DFT results

[PET-OMAD-S (machine-learned potential)] zinc blende SiGe: volume per atom = 21.2 Å3/atom
[r2SCAN+D3(BJ)] Td-tantalum iridium telluride, +1% biaxial strain in the (001) plane: volume per atom = 26.6 Å3/atom